First-principles data

crystal	space group	system	functional	remark	result	experimental value
V3Ti3C2N4	P3m1, trigonal	-	MACE-MPA-0 (machine-learned potential)	without LO-TO splitting	top zone-centre optical mode 606 cm^-1	-
CoIrTa	P6_3/mmc, hexagonal	-	PBEsol	-	bulk modulus K 303 GPa	-
AlInB2P4	Pmm2, orthorhombic	under an applied pressure of 7.5 GPa	PBEsol	-	lowest Γ-point phonon frequency excluding acoustic modes (imaginary reported as negative) 72.74 cm^-1	-
PtMg2O4	Cmmm, orthorhombic	-	r2SCAN	-	lowest Γ-point phonon frequency excluding acoustic modes (imaginary reported as negative) 156.1 cm^-1; lattice thermal conductivity at 300 K, averaged over x, y and z 25.24 W/(m·K); average lattice thermal conductivity of the isotopically pure crystal at 300 K 25.87 W/(m·K)	-
Nb3Ru	P4/mmm	-	RPA@r2SCAN	-	enthalpy of formation -0.24 eV per atom	-
V2ZrC2	R-3m, rhombohedral	at the lattice parameters of TaV2C2	r2SCAN	-	lowest Γ-point phonon frequency excluding acoustic modes (imaginary reported as negative) 150.0 cm^-1	-
InAgZr2	Cmmm, orthorhombic	-	r2SCAN	-	electronic DOS in a window of about ±0.2 eV centered on the Fermi energy 0.840 states/eV per atom; Fermi-surface average of v_F 4.551 10⁵ m/s; isotropically averaged Drude plasma energy 5.321 eV; (ρλ)_avg over directions 9.599 10⁻¹⁶ Ω m²	-
NaPbIrH6	P3m1	-	PBEsol+SOC	-	m_h* (harmonic average over directions) 1.068 m₀	-
KFrBr2	R-3m, rhombohedral	-	r2SCAN+D3(BJ)	without LO-TO splitting	top zone-centre optical mode 121 cm^-1	-
rhombohedral LaGaO3	R-3c	-	r2SCAN	-	static ε_r 30.7	LaGaO3 (orthorhombic, Pnma): static permittivity 25 (at 1 MHz)
SnTiCu2O6	Pmm2, orthorhombic	-	v2-sregTM	not the ground state	calculated band gap 0.46 eV	-
CdCuAgSc	F-43m, cubic	-	r2SCAN+rVV10	-	calculated band gap 0.00 eV	-